Computed values

We ran PBEsol on CsNa2P (Fm-3m) and found that its density is 3.282 g/cm³, its mean distance to the nearest neighbour is 3.255 Å, its lattice constant a is 7.517 Å and its mean distance from the P site to its 8 nearest neighbours is 3.255 Å.

We ran r²SCAN+rVV10 on SnMo2S2Se4 (P3m1) and found that its density is 5.943 g/cm³, its mean distance to the nearest neighbour is 2.540 Å, its lattice constant a is 3.488 Å, its lattice constant c is 18.32 Å and its mean distance from the Mo site to its 6 nearest neighbours is 2.541 Å.

When AgAlP2SeS5 (P1) is calculated with HSE06+D3, the density is 3.434 g/cm³, the mean distance to the nearest neighbour is 2.150 Å, the lattice constant a is 6.019 Å, the lattice constant b is 6.084 Å, the lattice constant c is 6.901 Å and the mean distance from the Al site to its 6 nearest neighbours is 2.471 Å.

We ran r2SCAN on ZrTa5C3Ge3 (P3m1) and found that its density is 9.973 g/cm³, its mean distance to the nearest neighbour is 2.244 Å, its lattice constant a is 3.226 Å, its lattice constant c is 23.09 Å and its mean distance from the Zr site to its 10 nearest neighbours is 3.080 Å.

As measured, CaB2O4 (calciborite, Pccn) has a density of 2.88 g/cm³ (directly measured, natural mineral). We ran HSE06 on CaB2O4 (I4/m) and found that its density is 2.998 g/cm³, its mean distance to the nearest neighbour is 1.604 Å, its lattice constant a is 5.898 Å, its lattice constant c is 4.003 Å and its mean distance from the Ca site to its 4 nearest neighbours is 2.371 Å.

We ran r2SCAN on In2SnSe (Amm2) and found that its density is 5.253 g/cm³, its mean distance to the nearest neighbour is 2.757 Å, its lattice constant a is 8.945 Å, its lattice constant b is 8.952 Å and its lattice constant c is 13.49 Å.

When Zr5CrN6 (C2/m) is calculated with r2SCAN (remark: not the ground state), the density is 7.059 g/cm³, the mean distance to the nearest neighbour is 2.208 Å, the lattice constant a is 5.551 Å, the lattice constant b is 9.624 Å, the lattice constant c is 5.539 Å and the β of the conventional cell is 109.7 °.

When V3Cr4Si (Pmmm) is calculated with r2SCAN, the density is 6.733 g/cm³, the mean distance to the nearest neighbour is 2.472 Å, the lattice constant a is 2.944 Å, the lattice constant b is 4.010 Å, the lattice constant c is 8.125 Å and the mean distance from the Cr site to its first shell of neighbours is 2.560 Å.

We ran r2SCAN on Pb3Au2Hg2Sb4 (P-3m1) and found that its density is 10.10 g/cm³, its mean distance to the nearest neighbour is 2.942 Å, its lattice constant a is 4.676 Å, its lattice constant c is 16.54 Å and its mean distance from the Pb site to its first shell of neighbours is 3.597 Å.

We ran HSE06 on CsRbAg2SSe (Amm2) and found that its density is 3.948 g/cm³, its mean distance to the nearest neighbour is 2.745 Å, its lattice constant a is 5.600 Å, its lattice constant b is 5.214 Å, its lattice constant c is 15.70 Å and its mean distance from the Ag site to its 4 nearest neighbours is 2.613 Å.

When Mg3NbO4 (Cmmm) is calculated with r2SCAN, the density is 4.867 g/cm³, the mean distance to the nearest neighbour is 2.094 Å, the lattice constant a is 6.205 Å, the lattice constant b is 8.731 Å and the mean distance from the Nb site to its 6 nearest neighbours is 2.236 Å.

When Lu2ZnPtO6 (C2/m) is calculated with HSE06, the density is 9.960 g/cm³, the mean distance to the nearest neighbour is 2.040 Å, the lattice constant a is 9.739 Å, the lattice constant b is 5.394 Å, the lattice constant c is 5.337 Å and the β of the conventional cell is 122.8 °.